Computed values

When a Fe_Si center in melt-quenched amorphous Si3N4 (site-averaged value, EF = Ev, elemental references Fe (bcc, A2) and Si) is calculated with r²SCAN (remark: the same calculation in HSE06 failed its lab check in oxides; a learned potential made the glass), the formation energy of the +1 charge state is 4.08 eV, the formation energy of the 0 charge state is 3.92 eV, the formation energy of the -1 charge state is 4.36 eV, the formation energy of the -2 charge state is 6.47 eV and the formation energy of the -3 charge state is 9.52 eV.